DFT results

Compound  Space group  Case  Method  Remark  Calculated bandgap energy [eV]  measured
chalcopyrite CuBSe2  -  -  MS-PBEl  -  1.69  -
MgFe2O3  C2/m, no. 12  -  DFT-HSE06  not the ground state; doubtful  2.66  -
TiSiC2  P-4m2, no. 115  +2.4% strain along [100], no Poisson relaxation  DFT-HSE06  -  1.71  -
K4ICl7  P1  -  DD-r2SCANH  -  3.93  -
In2Al5P3As4  R3m, no. 160  -4.5% strain applied along the [0001] axis  optB86b-vdW  -  1.08  -
Al3B2As5  R3m, no. 160  keeping the Ga3B2As5 lattice  DFT-r2SCAN  -  0.75  -
Sc4ZrRh  P4/mmm  -  DFT-PBEsol  -  0.00  -
LiBeBi  P63mc  -  PBEsol+D3(BJ)  -  0.57  -
Ba2MgH6  P-3m1, no. 164  -  DFT-HSE06  -  3.89  -
Au3NbS3Te  R3m, no. 160  -  HISS  -  1.73  -
Sc2S2Se  R-3m, no. 166  -  ωB97X  -  7.53  -
wurtzite GaN  -  -  revPBE0  -  3.94  band gap 3.4 eV (bulk)